Simulation summary

crystal, symmetry, functional, result, experiment
LiInTe2, I-42d, HSE06+D3, calculated band-gap energy 2.47 eV, band gap 1.46 eV (chalcopyrite)
xifengite (Fe5Si3), -, r2SCAN+DMFT at 600 K with a fixed double counting, relative change in resistivity for a tenfold reduction in the assumed scattering rate 13 %; DMFT electronic thermal conductivity κe at 600 K 7.37 W/m-K, -